crystal	space group	system	method	remark	result
ZnCu3Y4	No. 123	-	HSE06 hybrid DFT	-	calculated Eg 0.0 eV
MnYB4	No. 55	-	GGA-PBEsol	-	cell parameter a 5.877 Å; cell length b 11.36 Å; unit-cell parameter c 3.356 Å
Ca3Ni7Si2	R-3m	-	r2SCAN-L	-	DOS within ~0.4 eV of EF 0.560 states/eV per atom
Ra2ZrSnO6	Fm-3m	K substituting for Ra, 1 in 8	TASK	doubtful	M_tot per cell 1 Bohr magnetons